Calculated properties

## fluorine-terminated m-HfO₂(1̄11) with a F surface density of 18.3 nm⁻², reaction Hf(PEt3)* + 4 F* → Hf vacancy + HfF4(PEt3)(g) at a top Hf atom (originally bonded to 6 F; already out on the surface, 6.3 Å from its lattice site), for a reconstructed variant of the surface, lateral cell area 1.31 nm²
ωB97M-V//r²SCAN+rVV10 results
remark: not checked against measurements; the surface has many rebuilt forms, and lower ones may exist; the surface is metastable, as it has a lower form
E_des(etch product): 3.67 eV